Calculated properties

r2SCAN meta-GGA gives the (110) TiTa$_{2}$NbC$_{4}$ surface in P4mm (slab thickness = 4.4 Å) an average DOS within approximately ±0.2 eV of the Fermi level of 0.323 states/eV per atom.
HISS predicts that the (100) CaNi$_{2}$Ga$_{2}$ surface in P4/nmm (slab thickness = 8.2 Å) has an average DOS within approximately ±0.2 eV of the Fermi level of 0.429 states/eV per atom.
DFT (PBEsol) predicts that the (001) BaCuSnSb surface in Cmcm (slab thickness = 12.0 Å) has an average DOS within approximately ±0.2 eV of the Fermi level of 0.489 states/eV per atom.
r2SCAN meta-GGA gives the (101) surface of V4Ru4Ni5 in I4/m (10.4 Å film) an average DOS within approximately ±0.2 eV of the Fermi level of 0.853 states/eV per atom.
DFT-LDA gives the (11-20) surface of LaY4Al2 in R-3m (8.0 Å film) an average DOS within approximately ±0.2 eV of the Fermi level of 1.379 states/eV per atom.
vdW-DF-cx gives a film, in (100) orientation, of CaFe$_{2}$SiP (approximately 8 Å thick, with Ba on the outermost Ca sites) an average DOS within approximately ±0.2 eV of the Fermi level of 0.866 states/eV per atom, a near-E$_{F}$ spin polarization of -35.81 % and a maximum local spin moment of 1.593 μB.
AM05 predicts that the (001) Ti$_{3}$Ni$_{2}$Si$_{4}$ surface in C2/m (slab thickness = 6.8 Å) has an average DOS within approximately ±0.2 eV of the Fermi level of 0.774 states/eV per atom.
DFT (PBEsol) gives Sr$_{2}$AgAl in P2$_{1}$/m an average DOS within approximately ±0.2 eV of the Fermi level of 0.760 states/eV per atom.
HSE06 hybrid DFT gives LaRu2Si2N in I4/mmm an average DOS within approximately ±0.2 eV of the Fermi level of 0.151 states/eV per atom.
r2SCAN meta-GGA gives a film, in (100) orientation, of PdAu$_{4}$In (thickness ≈ 9 Å, indices referred to the ordered cell, Cu substituted for the outermost Au) (remark: doubtful) an average DOS within approximately ±0.2 eV of the Fermi level of 0.464 states/eV per atom.
HSE06 hybrid DFT gives the (11$\bar{2}$0) La$_{2}$Rh surface in R$\bar{3}$m (slab thickness = 6.4 Å) an average DOS within approximately ±0.2 eV of the Fermi level of 0.928 states/eV per atom.
r2SCAN+SOC gives the (010) ScHf$_{5}$C$_{6}$ surface in C2/m (slab thickness = 9.8 Å) an average DOS within approximately ±0.2 eV of the Fermi level of 0.351 states/eV per atom.
HSE06 hybrid DFT gives Sc$_{3}$Pd$_{2}$Zn$_{3}$ in P$\bar{6}$2m an average DOS within approximately ±0.2 eV of the Fermi level of 0.473 states/eV per atom.
HSE06 hybrid DFT gives the (001) V$_{10}$Mo surface in C2/m (slab thickness = 5.6 Å) an average DOS within approximately ±0.2 eV of the Fermi level of 0.607 states/eV per atom.
MS-B86bl predicts that an atomically thin sheet of TaNbCSe$_{2}$ in P3m1 (thickness of 3 layers) has an average DOS within approximately ±0.2 eV of the Fermi level of 0.221 states/eV per atom.
rev-vdW-DF2 gives the (100) CaZn$_{2}$AlSi surface in I$\bar{4}$m2 (slab thickness = 4.0 Å) (remark: doubtful) an average DOS within approximately ±0.2 eV of the Fermi level of 0.661 states/eV per atom.
BLYP predicts that the (11-20) surface of AuCu5Sn6 in P-31m (10.8 Å film) has an average DOS within approximately ±0.2 eV of the Fermi level of 0.424 states/eV per atom.
HSE06 hybrid DFT predicts that the (100) YIrZn surface in Cmcm (slab thickness = 8.3 Å) has an average DOS within approximately ±0.2 eV of the Fermi level of 0.293 states/eV per atom.
rMS-RPBEl predicts that a film, in (101) orientation, of FeAu$_{4}$ (parent-cubic {551} orientation, thickness of about 8 Å, with replacement of the outermost gold by mercury) has an average DOS within approximately ±0.2 eV of the Fermi level of 0.477 states/eV per atom, a near-E$_{F}$ spin polarization of -31.94 % and a maximum local spin moment of 3.110 μB.
DFT (PBEsol) predicts that Sc$_{4}$ZrZn in P4/mmm has an average DOS within approximately ±0.2 eV of the Fermi level of 1.331 states/eV per atom, a G$_{H}$ of 37.40 GPa, a Young's modulus (Voigt–Reuss–Hill average) of 94.55 GPa, an elastic stiffness c11 of 113.3 GPa, an elastic stiffness c12 of 31.09 GPa and an elastic stiffness c13 of 54.25 GPa.
HSE06 hybrid DFT gives the (101) Ti$_{2}$Ge surface in P4/nmm (slab thickness = 9.7 Å) an average DOS within approximately ±0.2 eV of the Fermi level of 0.656 states/eV per atom.
DFT (PBEsol) predicts that a film, in (110) orientation, of YAg$_{2}$In (approximately 10 Å thick, with Au on the outermost Ag sites) has an average DOS within approximately ±0.2 eV of the Fermi level of 0.492 states/eV per atom.
DFT (PBEsol) gives the (010) La$_{3}$Ag$_{2}$Ga$_{4}$ surface in C2/m (slab thickness = 9.2 Å) an average DOS within approximately ±0.2 eV of the Fermi level of 0.832 states/eV per atom.
r2SCAN meta-GGA gives the (11$\bar{2}$0) InAuCuBi surface in P3m1 (slab thickness = 4.3 Å) (remark: doubtful) an average DOS within approximately ±0.2 eV of the Fermi level of 0.544 states/eV per atom.